* NaPd2Ag (I4/mmm): DFT (r2SCAN) modulus of elasticity in shear 36 GPa, Young's modulus (Y) 95 GPa
* In3Se (R-3m): r2SCAN+rVV10 modulus of elasticity in shear 20 GPa, Young's modulus (Y) 51 GPa
* Ba7SnW16O48 (Cm): DFT (r2SCAN) modulus of elasticity in shear 41 GPa, Young's modulus (Y) 107 GPa
* Sc4Bi3Se (R-3m): DFT (r2SCAN) modulus of elasticity in shear 40 GPa, Young's modulus (Y) 100 GPa
* W3NiB3 (Cmcm): DFT (r2SCAN) modulus of elasticity in shear 215 GPa, Young's modulus (Y) 535 GPa
* L10 FePd: DFT (r2SCAN) modulus of elasticity in shear 73 GPa, Young's modulus (Y) 193 GPa
* CrSn15Te16 (Im-3m): r2SCAN+rVV10 modulus of elasticity in shear 29 GPa, Young's modulus (Y) 72 GPa
* AgAuTeSe3 (P21/m): r2SCAN+rVV10 modulus of elasticity in shear 17 GPa, Young's modulus (Y) 43 GPa
* Mn4Ni15Sb (P4/mmm): DFT (r2SCAN) modulus of elasticity in shear 95 GPa, Young's modulus (Y) 243 GPa
* Mo2NiP (P21/m): DFT (r2SCAN) modulus of elasticity in shear 84 GPa, Young's modulus (Y) 228 GPa
* In2GeSe (I-42d): DFT (r2SCAN) modulus of elasticity in shear 22 GPa, Young's modulus (Y) 57 GPa
* MnPtSb6 (C2/m): DFT (r2SCAN) modulus of elasticity in shear 38 GPa, Young's modulus (Y) 92 GPa
* Hg8Cd15ReSe16S8 (P1): DFT (r2SCAN) modulus of elasticity in shear 14 GPa, Young's modulus (Y) 38 GPa
* Li15Pb4 (I-43d): DFT (r2SCAN) modulus of elasticity in shear 15 GPa, Young's modulus (Y) 38 GPa
* CaIn (I4/mmm): DFT (r2SCAN) modulus of elasticity in shear 24 GPa, Young's modulus (Y) 60 GPa
* LuWO4 (P2/c): r2SCAN+rVV10 modulus of elasticity in shear 72 GPa, Young's modulus (Y) 190 GPa
* La3Mg5 (Cmmm): DFT (r2SCAN) modulus of elasticity in shear 19 GPa, Young's modulus (Y) 48 GPa
* Zr5Hg4 (P63/mcm): DFT (r2SCAN) modulus of elasticity in shear 46 GPa, Young's modulus (Y) 120 GPa
* TaFeIr2 (P4/mmm): DFT (r2SCAN) modulus of elasticity in shear 142 GPa, Young's modulus (Y) 364 GPa
* Sc5Se4S (I4/m): DFT (r2SCAN) modulus of elasticity in shear 49 GPa, Young's modulus (Y) 123 GPa
* MgIn2SnAs4 (I-42m): DFT (r2SCAN) modulus of elasticity in shear 27 GPa, Young's modulus (Y) 69 GPa
* VSe2 (P63/mmc), spin-unpolarized: r2SCAN+rVV10 modulus of elasticity in shear 28.6 GPa, Young's modulus (Y) 70.8 GPa
* NbTeSe (R3m): DFT (r2SCAN) modulus of elasticity in shear 20 GPa, Young's modulus (Y) 48 GPa
* B2 VRu (Pm-3m): DFT (r2SCAN) modulus of elasticity in shear 101 GPa, Young's modulus (Y) 266 GPa